Calculated properties

Compound & Symmetry & Theory & Effective mass of electrons [m0] \\
\hline
CdSnO$_2$ & P4mm & r2SCAN+D3(BJ) & 0.34 \\